Computed values

(10-10) Sc2Rh4ZnSn surface (#166), d_slab = 5.1 Å by PET-OMat-S (machine-learned potential) -> surface formation energy 1.60 J/m^2
(100) β-platinum dioxide surface, d_slab = 13.4 Å by DFT (PBEsol) -> surface formation energy 1.73 J/m^2
(110) Sr2MgBi2 surface (#36), d_slab = 4.7 Å by optB88-vdW (remark: doubtful: it includes the strain energy of another functional's geometry) -> surface formation energy 0.74 J/m^2
(11-20) AuIn2Sn2Sb surface (#166), d_slab = 8.1 Å by r2SCAN meta-GGA -> surface formation energy 0.37 J/m^2
TaCo4Al5 (P4/mmm), (101) surface, 8.3 Å film by DFT (PBEsol) -> surface formation energy 2.95 J/m^2
(101) La2Sb surface (#129), d_slab = 8.2 Å by r²SCAN+SOC (remark: doubtful: it includes the strain energy of another functional's geometry) -> surface formation energy 0.96 J/m^2
(11-20) chromium gallium carbide surface (#166), d_slab = 7.1 Å by HSE12 (remark: doubtful: it includes the strain energy of another functional's geometry) -> surface formation energy 1.62 J/m^2
(100) ruthenium monoboride surface (#71), d_slab = 7.2 Å by DFT (PBEsol) -> surface formation energy 2.94 J/m^2
(10-11) AuAg surface (#164), d_slab = 9.6 Å by LDA (VWN) (remark: doubtful: it includes the strain energy of another functional's geometry) -> surface formation energy 1.29 J/m^2
(100) CaMgP surface (#139), d_slab = 4.1 Å by r²SCAN+D4 -> surface formation energy 0.85 J/m^2
(010) ordered CdS0.2Te0.8 surface (#8), d_slab = 9.0 Å by r²SCAN+D4 (remark: doubtful: it includes the strain energy of another functional's geometry) -> surface formation energy 0.35 J/m^2
(110) NiNbO4 surface (#109), d_slab = 9.3 Å by HSE06 hybrid DFT (remark: doubtful: it includes the strain energy of another functional's geometry) -> surface formation energy 0.72 J/m^2